crystal	symmetry	system	functional	remark	result
amorphous phase of In-Ga-Zn-O with 4:2:3 cation stoichiometry	-	In atom (bonded to 6 O at 2.03 to 2.53 Å), no defects, quench #4	r2SCAN with semicore states	such values missed their lab check, which had only other elements; a learned potential made the glass	C_Q (e²qQ/h) of ¹¹⁵In -326 MHz
elemental silicon-I	-	N-S pair (NSi–SSi), charge state 0, C_3v symmetry	RPBE at r2SCAN's lattice	-	N–Si separation averaged over 3 neighbours of the defect's nitrogen atom (64-site supercell, single-k-point sampling) 1.841 Å; S–Si separation averaged over 3 neighbours of the defect's sulfur atom (64-site supercell, single-k-point sampling) 2.320 Å
Rh (elemental rhodium)	Fm-3m, no. 225	freestanding 1.1-nm-thick (111)-oriented thin film, 5 atomic layers thick, top surface covered by an ordered hydrogen overlayer at 8 atoms nm⁻², T = 300 K, current ∥ [10-1]	PBEsol on rescaled r2SCAN geometries	not checked against measurements; functionals differ widely on its moments	width-normalized ballistic conductance at ΔE_F = -0.2 eV 24.4 G₀/nm; width-normalized ballistic conductance at ΔE_F = -0.1 eV 24.5 G₀/nm; width-normalized ballistic conductance at ΔE_F = +0.1 eV 23.1 G₀/nm; width-normalized ballistic conductance at ΔE_F = +0.2 eV 23.1 G₀/nm
4H-carborundum	-	P-vacancy pair (PC–VSi), hk pair with h on the Si sublattice and k on the C sublattice, net magnetic moment 1 μB when the charge is 0 and 0 μB when it is -1	DD-r2SCAN	the same atoms are lower as another defect; the spin is unsure; it has rearranged away from the named sites; one vibration describes it poorly; such values missed their lab check	Huang-Rhys parameter for charge state 0, from the relaxed geometry of charge state -1 44; effective phonon energy at charge 0, 0/-1 configuration coordinate 41 meV; effective phonon energy at charge -1, 0/-1 configuration coordinate 38 meV
ZrO2, tetragonal, S.G. P42/nmc, cation sites 3.12% In and 3.12% Nb	-	fully relaxed Zr30InNbO64 supercell, one special quasi-random structure	HSE06 on r2SCAN+rVV10 geometries	the same calculation in r2SCAN+rVV10 missed its lab check	energy above the polar orthorhombic phase (Pca2_1) 29.3 meV per formula unit
adsorbed CCHC on Ru(0001)	-	-	rev-vdW-DF2	this method missed its lab check	E_f (vs. CH4(g), H2(g)) 3.27 eV
amorphous phase of In-Ga-Zn-O with 3:1:2 cation stoichiometry	-	O atom (bonded to 1 In and 2 Ga; 2.53 Å from the defect) at interstitial H (charge -1; as H on metal; nearest metals In at 1.7 Å, Ga at 2.9 Å, In at 3.0 Å, In at 3.4 Å and In at 3.4 Å)	LAK on r2SCAN geometries	such values missed their lab check; a learned potential made the glass; usually not the lowest form at this charge	nuclear quadrupole coupling constant C_Q of ¹⁷O 5.88 MHz
gas-phase dissociation GeCl3(acac)⁺ (rearranged) → GeCl2(acac)⁺ + Cl	-	acac: acetylacetonato	ωB97M-V//ωB97X-D3(BJ)	not checked against measurements	energy change on dissociation at 0 K 0.46 eV